Calculated properties

Crystal	Symmetry	Case	Theory	Remark	Classical activation energy for electron capture at charge 0, from the CC diagram [eV]	Nonradiative electron capture barrier in the Marcus approximation, charge state 0 before capture [eV]
alpha-quartz silica	P3_221	Ag_i, overall spin moment 1 μB when the defect charge is 0, 0 μB when it is -1, metastable arrangement when it is -1	DFT-HSE06	one charge is never the lowest (negative U); such barriers missed their lab check, and real ones can be far lower	0.06	0.06